Within PET-OMat-S (machine-learned potential), TiNb2N [P4/nmm] is found to have an energy of formation of -0.78 eV/atom.